DFT results

[PBEsol] CaPd7 (Fm-3m): V/N = 15.4 Å3/atom
[rev-vdW-DF2] Ta3Pd (Pm-3n): electronic DOS in a window of about ±0.2 eV centered on the Fermi energy = 1.064 states/eV per atom
[PBEsol] LaHS2 (P21/m), ε_[100] = -2%, uniaxial: softest optical mode frequency at q = 0 (negative if unstable) = -168.8 cm-1
[AM05+SOC] Hf2ZrS3Te3 (P3m1): electronic DOS in a window of about ±0.2 eV centered on the Fermi energy = 0.320 states/eV per atom
[HSE06+BSE] CdI2-type SiS2, +1% [11-20] uniaxial strain, lateral dimensions fixed: electron–hole binding energy of the lowest direct excitonic state = 0.341 eV
[TASK] CsRbPbBrI3 (Imm2): calculated E_gap = 2.92 eV
[r²SCAN+rVV10] MnBeZn2O4 (I-42m), ε_[110] = -1.6%, uniaxial: highest spin moment of any atom = 4.153 μB, E_strain = 1.170 meV atom⁻¹, uniaxial stress (tension positive) = -2.229 GPa
[PET-OMAD-S (machine-learned potential)] Y2VPO8 (I-4m2): softest optical mode frequency at q = 0 (negative if unstable) = 106.6 cm-1, orientation-averaged phonon thermal conductivity at 300 K = 8.059 W m⁻¹ K⁻¹, κL perpendicular to c at 300 K = 6.370 W m⁻¹ K⁻¹, c-axis κ_lat at 300 K = 11.44 W m⁻¹ K⁻¹, average lattice thermal conductivity of the isotopically pure crystal at 300 K = 8.068 W m⁻¹ K⁻¹
[HSE06] ScAuGe (F-43m): calculated E_gap = 0.50 eV
[LDA] CsK2LaI6 (R3): polycrystalline shear modulus in the Voigt-Reuss-Hill approximation = 2.57 GPa, Young's modulus E in the Hill approximation = 7.12 GPa, elastic stiffness constant C11 = 13.71 GPa, elastic stiffness constant C12 = 9.87 GPa, elastic stiffness constant C13 = 8.37 GPa, elastic stiffness constant C33 = 13.57 GPa
[PET-OMAD-S (machine-learned potential)] Cs4TlI4Cl (I4), -1.6% uniaxial strain along [100]: V/N = 50.0 Å3/atom
[PBEsol] CaRu2Sb2 (I4/mmm), in the unit cell of LaRu2Sb2: electron-phonon resistivity at 300 K = 24.8 micro-ohm cm
[r2SCAN] CdZnGe (Cmcm) (remark: doubtful: it relaxed to a cell whose proportions differ from the given one's by over 8%): electronic DOS in a window of about ±0.2 eV centered on the Fermi energy = 0.268 states/eV per atom
[PET-OMAD-S (machine-learned potential)] SbInSe2 (Cm): E_f = -0.26 eV per atom
[PBEsol] Cu3SbTeS3 (R3m): bulk elastic modulus = 67 GPa
[PBEsol] La3YO8 (Cm): one-third of the trace of the high-frequency dielectric tensor = 4.446, long-wavelength refractive index n∞ averaged over polarisation directions = 2.109
[EV93] KHI2 (I4/mcm) (remark: doubtful): hole effective mass (harmonic mean over directions) = 0.903 m0
[AM05] Pb4SiGe3 (P3m1), -2.25% (10-10) biaxial strain: V/N = 30.9 Å3/atom
[PBEsol+DMFT] Ru5Pt3 (P-6m2): largest persistent d-electron local moment in the paramagnet = 0.143 μB, largest instantaneous d-shell magnetic moment = 1.598 μB, ratio of the quasiparticle effective mass to the band mass = 1.120
[PBE0+SOC] In7P6Sb (R3m): calculated E_gap = 0.38 eV
[Tersoff (force field)] GeSi3 (R3m), -0.8% (0001) biaxial strain: E_strain = 1.736 meV atom⁻¹, half-trace of the in-plane stress tensor (compression negative) = -1.701 GPa
[PBEsol] WPt (Pmma): electron-phonon resistivity at 300 K = 17.6 micro-ohm cm
[HSE12s+SOC] Au3CuAg2 (C2/m), -1.5% uniaxial strain along [010]: electronic DOS in a window of about ±0.2 eV centered on the Fermi energy = 0.204 states/eV per atom, E_strain = 0.784 meV atom⁻¹, uniaxial stress (tension positive) = -1.056 GPa
[LDA] CuSnGe2O6 (R3): electronic DOS in a window of about ±0.2 eV centered on the Fermi energy = 0.250 states/eV per atom